Simulation summary

We ran r2SCAN on the P_Si-H_i complex in zircon-type HfSiO4 (charge 0, Cs symmetry, local vibrational mode: the highest of 6, mainly a stretch of P-H) and found that its KE(defect H)/KE(mode) is 0.98 and its angle of the mode eigenvector to the crystallographic c axis at the defect's hydrogen atom is 61 deg.
We ran rev-vdW-DF2 on the band of the antisymmetric C-H stretch of CH3 bonded to N (6 modes per cell) at the reacting site after the step Si-H* + Hf(NEtMe)4 → Si-Hf(NEtMe)3* + HNEtMe on Si(111), with one H on each top Si atom (1.2 nm² cell) (remark: the product may have lower forms) and found that its mean harmonic wavenumber weighted by IR intensity is 2932 cm^-1.
When a free-standing (011) film of 8 cation layers cut from polar orthorhombic (Pca21) ZrO2 (polar axis c, 1×2 cell, with 1 × (F⁻ added on the positive face and O replaced by F on the negative face) per 76 Å² cell) is calculated with r²SCAN+rVV10 (remark: not checked against measurements; it may have no barrier to the lower form; only metastable), the polar displacement at the film center normalized to the bulk value (along the bulk polar direction) is 57 %, the mid-film cation–anion polar displacement (in-plane magnitude) is 0.100 Å and the mid-slab polar offset of cations from anions in the direction of the positive surface is 0.134 Å.
When the point defect Al_Zr in HfZrO4 in Pc (polar orthorhombic phase, Hf and Zr in alternate (001) planes, charge 0, spin 1/2, about C1 symmetry, nucleus: Al with 6 O at 1.92 to 2.00 Å, part of the defect, 1.97 Å from the atom with the most spin) is calculated with PBEsol on HSE06 geometries (remark: a lower, rearranged state exists), the ²⁷Al CQ is 3.10 MHz and the Voronoi spin population of the atom is -0.007 electrons.
We ran r²SCAN+rVV10 on the reaction Sb (adatom) + As (top layer) → Sb (top layer) + As (adatom) (an adatom's exchange into the top layer) on clean (110) surface of InAs (slab model with a 1.57 nm² lateral cell) and found that its zero-point correction to the activation barrier is 0.00 eV and its ZPE contribution to the reaction energy ΔE is 0.00 eV.
When the H_i-O_i complex in beta-Si3N4 in P6_3/m (charge 0, spin 1/2, about C1 symmetry, nucleus: Si with 4 N at 1.72 to 1.74 Å, 3.04 Å from the atom with the most spin) is calculated with PBEsol on HSE06 geometries (remark: this charge is never the stable one), the Voronoi spin population of the atom is 0.001 electrons.
We ran rev-vdW-DF2 on CHCHCHC bound to the Si-terminated (210) face of HfSi (unit cell with b < c < a) and found that its adsorbate net charge from Bader charge analysis is -2.22 e, its work function change upon adsorption at one adsorbate per 1.07 nm² is -0.26 eV and its top harmonic vibrational frequency of the adsorbed species is 3069 cm^-1.
We ran r²SCAN-D4//PBE0-D3(BJ) on the gas-phase reaction PH2(tBu) + NH3 → PH(tBu)(NH2) + H2 (remark: not checked against measurements; the barrier from the reactants' complex may be much higher) and found that its enthalpy of activation at 298 K (one step, relative to separated reactants) is 230.9 kJ mol⁻¹.
When the point defect Ta_Al in corundum (Al2O3) (global-minimum configuration found for each charge state) is calculated with HSE06 (remark: the supercell may bias an open shell's anisotropy; not checked against measurements), the lowest principal value of the elastic dipole tensor for q = +1, EF = E_VBM (positive = expansive) is 11.5 eV, the middle eigenvalue of the elastic dipole tensor, charge state +1, EF at the valence band maximum (positive for lattice expansion) is 14.7 eV and the maximum principal elastic dipole, charge +1, EF − E_VBM = 0 (positive for expansion) is 19.6 eV.
When gaseous AlF2(NH2) (name: amidodifluoroaluminium) is calculated with B2GP-PLYP-D3(BJ)//ωB97X-D3(BJ), the IE_v is 10.75 eV.
When CH2C(C)N(ads) → CH2CC(ads) + N(ads) on Al-terminated Al3Ta(110) is calculated with rev-vdW-DF2, the TS C···N distance (bond cleavage) is 2.30 Å, the TS imaginary mode frequency with a frozen slab (absolute value) is 302 cm^-1, the net atomic Bader charges summed over the adsorbate in the transition state is -3.45 e and the zero-point energy contribution to the forward activation barrier is -0.09 eV.
When oxygen vacancy near the a-Al2O3/a-In3GaZn2O8 interface (d = 6.7 Å from interface 2 into a-In3GaZn2O8, local coordination 4 × In) is calculated with r2SCAN (remark: one site in one model; one charge is only metastable; the glass itself may hold the carrier; the defect moves or rebonds away from this site; not converged with the cell's size; a lower structure may be missing; the same calculation in HSE06 missed its lab check), the (+2/0) charge transition level above the VBM of amorphous In3GaZn2O8 is 1.94 eV.
When the aqueous equilibrium [Fe(H2O)6]²⁺ + C3H4N2 ⇌ [Fe(C3H4N2)(H2O)5]²⁺ + H2O (ligand, in any protonation state: pyrazole) is calculated with r²SCAN-D4/SMD//B3LYP-D4 with no outer waters (remark: the same calculation in ωB97M-V/SMD missed its lab check; the method's mean absolute error on like measurements is 8.8 log units), the lg K for complex formation at 25 °C is 1.7.
When polar Pca2₁ Hf0.5Zr0.5O2 with cation-site Ta and anion-site N fractions of 6.25% and 3.12% respectively (0 GPa, Hf15Zr15Ta2O62N2 quasirandom supercell, single configuration) is calculated with r2SCAN, the tr(ε^S)/3 (static, relative) is 24.4, the ε11^S (static, a = long axis) is 21.0, the strain-clamped static dielectric constant εbb is 26.5 and the static k value along the polar c axis at fixed strain is 25.7.
When an O atom (bonded to 2 In and 1 Zn; 2.82 Å from the defect) at an O vacancy holding two H (charge +2; as one H on metal and a hydroxyl; the missing O was bonded to 1 In, 1 Ga and 1 Zn; nearest metals Ga at 1.6 Å, Zn at 2.0 Å, Zn at 3.0 Å, In at 3.0 Å and In at 3.6 Å) in amorphous InGaZnO4 of low density (5.24 g/cm³) is calculated with LAK on r²SCAN geometries (remark: such values missed their lab check; a learned potential made the glass; the sign means little, as η is near 1), the ¹⁷O quadrupolar coupling constant C_Q is 5.13 MHz.
We ran r2SCAN on the point defect As_Hf in monoclinic HfO2 (charge -1, atom: As with 3 O at 1.83 to 1.87 Å, part of the defect) and found that its ground-state Bader charge of As is 1.82 e.
When ZrCl4 adsorbed on bare NiSi(010), in the setting Pnma, whose b is the shortest axis (coverage 0.89 per nm², intact) is calculated with r²SCAN+rVV10 (remark: the thin slab distorts; the surface is metastable, as it has a lower form; a bond of the surface opens), the E_def(surface) is 0.74 eV, the molecular deformation energy on adsorption is 3.41 eV, the interaction energy between the deformed adsorbate and the deformed surface is -6.63 eV, the change in nonlocal dispersion energy on adsorption is -0.73 eV, the ΔZPE_ads is 0.03 eV and the top harmonic vibrational wavenumber of the adsorbate is 417 cm^-1.
When gaseous InMe(AsH3)⁻ (doublet, anion of: (arsine)(methyl)indium) is calculated with ωB97X-D3(BJ) (remark: more diffuse functions might bind the anion more), the internuclear separation R(In–C) is 2.309 Å, the internuclear separation R(In–As) is 2.933 Å and the angle between the In–As and In–C bonds is 79 deg.
We ran LAK on r²SCAN geometries on a Ga atom (bonded to 4 O at 1.83 to 1.89 Å) (the higher in coupling of 2 such) in amorphous form of Ga2O3 (quenched sample no. 2, free of defects) (remark: such values missed their lab check; a learned potential made the glass) and found that its ⁷¹Ga NMR quadrupolar coupling parameter C_Q is 18.4 MHz.
When the gas-phase dissociation Hf(NMe2)(OH) → Hf(NMe2) + OH is calculated with B2GP-PLYP-D3(BJ)//ωB97X-D3(BJ) (remark: not checked against measurements), the bond dissociation energy (BDE) at 0 K is 5.68 eV.
We ran a collision-limit estimate on r²SCAN-D4//PBE0-D3(BJ) on the gas-phase reaction PtCl → Pt + Cl (remark: not checked against measurements; spin-orbit coupling is treated only roughly; a ground state's spin is unsure; the program warned about an electronic state) and found that its log10 of an upper bound on the high-pressure rate constant in s⁻¹ at 200 °C is -20.0, its log10 of an upper bound on the high-pressure rate constant in s⁻¹ at 300 °C is -13.9 and its log10 of an upper bound on the high-pressure rate constant in s⁻¹ at 400 °C is -9.6.
We ran r²SCAN + transition-state theory with r²SCAN vibrations on V_RhV_Si in Rh2Si in Pnma (remark: this method missed its lab check on diffusion in compounds; a lower path may exist) and found that its log10 of the defect diffusion coefficient along the a axis in cm²/s at 300 °C is -13.3.
We ran HSE06 on LuCuSb2 in P4/nmm (DFT-r2SCAN optimised crystal structure) and found that its ballistic conductance per unit area across the (001) plane is 0.216 ×10¹⁵ S/m², its ballistic conductance per unit area across the (100) plane is 0.495 ×10¹⁵ S/m², its ballistic conductance per unit area across the (110) plane is 0.438 ×10¹⁵ S/m², its ballistic conductance per unit area across the (101) plane is 0.465 ×10¹⁵ S/m² and its ballistic conductance per unit area across the (111) plane is 0.425 ×10¹⁵ S/m².
We ran optB88-vdW//rev-vdW-DF2 on SiI2 on the Ru/Si-terminated CsCl-type RuSi(110) surface (remark: the same calculation in rev-vdW-DF2 missed its lab check; some starts fell apart, so it may be short-lived) and found that its ΔE_ads (negative for stable adsorption) is -2.65 eV and its ΔEf (vs. HI(g), SiH4(g), H2(g)) is -2.78 eV.
When an O atom (bonded to 2 Si at 1.61 to 1.62 Å with an angle of 136°; 5.4 Å into the amorphous SiO2 from the interface) in a stack of Si0.5Ge0.5(001)/SiO2 heterostructure with the Si0.5Ge0.5 epitaxially strained to Si is calculated with HSE06 ΔSCF (remark: atoms' shifts narrowly missed their lab check; one small model of the interface; the alloy is an ordered stand-in), the O 1s XPS peak shift towards higher binding energy from the average position inside the amorphous SiO2 is -0.03 eV.
We ran rev-vdW-DF2 on SiCl3 on the (110) surface of tungsten (remark: this method missed its lab check; some starts fell apart, so it may be short-lived) and found that its ΔEf (vs. HCl(g), SiH4(g), H2(g)) is -4.44 eV.
When fluorite-type PtGa2 in Fm-3m (DFT-r2SCAN optimised crystal structure) is calculated with r²SCAN + spin-orbit coupling + Boltzmann transport with a constant mean free path (remark: not checked against measurements), the orbital MR (B ⊥ I, Bλ = 100 T nm, three-axis average) is 0.25 %, the orbital MR (B ⊥ I, Bλ = 1000 T nm, three-axis average) is 13 %, the orbital contribution to the longitudinal magnetoresistance at Bλ = 100 T nm, averaged over x, y and z is 0.16 % and the orbital contribution to the longitudinal magnetoresistance at Bλ = 1000 T nm, averaged over x, y and z is 9.0 %.
When the gas-phase dissociation Hf(O)H2⁻ → HfH2⁻ + O is calculated with ωB97M-V//ωB97X-D3(BJ) (remark: not checked against measurements), the energy change on dissociation at 0 K is 8.61 eV.
We ran HSE06 on r²SCAN+rVV10 geometries on polar orthorhombic (Pca21) ZrO2 with Ba on 3.12% of the cation sites and compensating vacancies on 1.56% of the O sites ((111) film at 0% biaxial strain, one quasi-random Zr31BaO63 cell, lowest unconstrained path found for polarization reversal in 32 formula units) and found that its calculated energy gap (at the transition state) is 5.28 eV.
We ran RPBE//rev-vdW-DF2 on Co(tmeda)Cl2* + AlCl2* → Co(tmeda)Cl* + AlCl3* on the Al/Co-terminated CoAl(110) surface (tmeda: tetramethylethylenediamine) (remark: this method puts whole depositions too far uphill; may include the slab's own magnetism) and found that its energy of reaction with all species adsorbed separately is -0.55 eV.
When the gas-phase dissociative ionization e⁻ + In(C5Me5)Me2 → In(C5Me5)Me⁺ + CH3 + 2 e⁻ is calculated with r²SCAN-D4//ωB97X-D3(BJ) (remark: not checked against measurements), the thermodynamic energy threshold E_thr at 0 K is 7.70 eV.
When an In atom (bonded to 7 O at 2.19 to 2.37 Å) in amorphous indium gallium oxide with an atomic In:Ga ratio of 1:1 (quenched sample no. 4, free of defects) is calculated with r2SCAN (remark: such values missed their lab check, which had only other elements; a learned potential made the glass), the quadrupole coupling constant C_Q of ¹¹⁵In is 108 MHz and the EFG asymmetry parameter η is 0.48.